With the bands' velocities (r²SCAN, with PBEsol's spin-orbit correction), we obtain for Sc4Sb3Se (space group Cmmm, #65) a r2SCAN plasma energy including any spin-orbit correction of 3.46 eV. Calculations on Ac4Cd3In5 (space group P3m1, #156) (spin-orbit: if heavy) with the bands' velocities (r²SCAN, with PBEsol's spin-orbit correction) yield a r2SCAN plasma energy including any spin-orbit correction of 2.64 eV. With the bands' velocities (r²SCAN, with PBEsol's spin-orbit correction), we obtain for BaAu2 (space group P6/mmm) (spin-orbit: if heavy) a r2SCAN plasma energy including any spin-orbit correction of 4.12 eV. With the bands' velocities (r²SCAN, with PBEsol's spin-orbit correction), we obtain for Ir3Sn2Ge (space group P-62m) (spin-orbit: if heavy) a r2SCAN plasma energy including any spin-orbit correction of 5.54 eV. Calculations on MgPt5Si (space group P4/mmm, #123) (spin-orbit: if heavy) with the bands' velocities (r²SCAN, with PBEsol's spin-orbit correction) yield a r2SCAN plasma energy including any spin-orbit correction of 4.34 eV. With the bands' velocities (r²SCAN, with PBEsol's spin-orbit correction), we obtain for PtTe (space group P6_3mc, #186) (spin-orbit: if heavy) a r2SCAN plasma energy including any spin-orbit correction of 4.15 eV. With the bands' velocities (r²SCAN, with PBEsol's spin-orbit correction), we obtain for Zr6Bi2P (space group P-62m, #189) a r2SCAN plasma energy including any spin-orbit correction of 2.22 eV. Calculations on ScPt2Zn (space group I4/mmm, #139) (spin-orbit: if heavy) with the bands' velocities (r²SCAN, with PBEsol's spin-orbit correction) yield a r2SCAN plasma energy including any spin-orbit correction of 5.28 eV. Calculations on Bi3Te4 (space group R-3m, #166) with the bands' velocities (r²SCAN, with PBEsol's spin-orbit correction) yield a r2SCAN plasma energy including any spin-orbit correction of 2.77 eV. Calculations on Mg2HfAlB8 (space group P6/mmm, #191) (spin-orbit: if heavy) with the bands' velocities (r²SCAN, with PBEsol's spin-orbit correction) yield a r2SCAN plasma energy including any spin-orbit correction of 4.94 eV. Calculations on MgPd2Sn (space group Fm-3m) (spin-orbit: if heavy) with the bands' velocities (r²SCAN, with PBEsol's spin-orbit correction) yield a r2SCAN plasma energy including any spin-orbit correction of 7.53 eV. With the bands' velocities (r²SCAN, with PBEsol's spin-orbit correction), we obtain for BaAg3AuCd (space group P-6m2, #187) (spin-orbit: if heavy) a r2SCAN plasma energy including any spin-orbit correction of 5.31 eV. With the bands' velocities (r²SCAN, with PBEsol's spin-orbit correction), we obtain for HfZrN2 (space group P4/mmm) (spin-orbit: if heavy) a r2SCAN plasma energy including any spin-orbit correction of 8.94 eV. Calculations on ScHf2B2N2 (space group R-3m, #166) (spin-orbit: if heavy) with the bands' velocities (r²SCAN, with PBEsol's spin-orbit correction) yield a r2SCAN plasma energy including any spin-orbit correction of 5.03 eV. Calculations on Os2O3Br4 (space group Pmmm, #47) (spin-orbit: if heavy) with the bands' velocities (r²SCAN, with PBEsol's spin-orbit correction) yield a r2SCAN plasma energy including any spin-orbit correction of 3.65 eV. With the bands' velocities (r²SCAN, with PBEsol's spin-orbit correction), we obtain for Th3PaC4 (space group C2/m, #12) (spin-orbit: if heavy) a r2SCAN plasma energy including any spin-orbit correction of 3.04 eV. Calculations on Hf2ZrO (space group Cc, #9) with the bands' velocities (r²SCAN, with PBEsol's spin-orbit correction) yield a r2SCAN plasma energy including any spin-orbit correction of 2.03 eV. Calculations on Sc2HfB6 (space group P6/mmm, #191) (spin-orbit: if heavy) with the bands' velocities (r²SCAN, with PBEsol's spin-orbit correction) yield a r2SCAN plasma energy including any spin-orbit correction of 5.01 eV. With the bands' velocities (r²SCAN, with PBEsol's spin-orbit correction), we obtain for OsIr3Al4 (space group P4/mmm) a r2SCAN plasma energy including any spin-orbit correction of 5.24 eV. With the bands' velocities (r²SCAN, with PBEsol's spin-orbit correction), we obtain for Ta2CSe2 (space group P-3m1, #164) (spin-orbit: if heavy) a r2SCAN plasma energy including any spin-orbit correction of 3.08 eV. Calculations on La2Ga2Te (space group R-3m) (spin-orbit: if heavy) with the bands' velocities (r²SCAN, with PBEsol's spin-orbit correction) yield a r2SCAN plasma energy including any spin-orbit correction of 1.96 eV. Calculations on TiW2C3 (space group P6_3/mmc, #194) (spin-orbit: if heavy) with the bands' velocities (r²SCAN, with PBEsol's spin-orbit correction) yield a r2SCAN plasma energy including any spin-orbit correction of 2.43 eV. Calculations on ScHfN2 (space group P4/mmm, #123) with the bands' velocities (r²SCAN, with PBEsol's spin-orbit correction) yield a r2SCAN plasma energy including any spin-orbit correction of 6.83 eV. With the bands' velocities (r²SCAN, with PBEsol's spin-orbit correction), we obtain for Hf2ZrN (space group Cmmm, #65) a r2SCAN plasma energy including any spin-orbit correction of 3.67 eV. With the bands' velocities (r²SCAN, with PBEsol's spin-orbit correction), we obtain for Hf3Ta2CuSn3 (space group P63/mcm) (spin-orbit: if heavy) a r2SCAN plasma energy including any spin-orbit correction of 2.47 eV. With the bands' velocities (r²SCAN, with PBEsol's spin-orbit correction), we obtain for ThB4 (space group P4/mbm, #127) (spin-orbit: if heavy) a r2SCAN plasma energy including any spin-orbit correction of 4.87 eV. With the bands' velocities (r²SCAN, with PBEsol's spin-orbit correction), we obtain for YAu8Al4 (space group I4/mmm) a r2SCAN plasma energy including any spin-orbit correction of 4.54 eV. With the bands' velocities (r²SCAN, with PBEsol's spin-orbit correction), we obtain for WIrPt (space group Imm2, #44) (spin-orbit: if heavy) a r2SCAN plasma energy including any spin-orbit correction of 5.99 eV. With the bands' velocities (r²SCAN, with PBEsol's spin-orbit correction), we obtain for HfZrSi (space group Fmmm, #69) (spin-orbit: if heavy) a r2SCAN plasma energy including any spin-orbit correction of 3.43 eV. Calculations on Mg2HfZr2 (space group I4/mmm, #139) with the bands' velocities (r²SCAN, with PBEsol's spin-orbit correction) yield a r2SCAN plasma energy including any spin-orbit correction of 3.74 eV. With the bands' velocities (r²SCAN, with PBEsol's spin-orbit correction), we obtain for HfAl2 (space group Fd-3m, #227) (spin-orbit: if heavy) a r2SCAN plasma energy including any spin-orbit correction of 1.73 eV. Calculations on PdPtZn2 (space group P4/mmm, #123) (spin-orbit: if heavy) with the bands' velocities (r²SCAN, with PBEsol's spin-orbit correction) yield a r2SCAN plasma energy including any spin-orbit correction of 7.07 eV.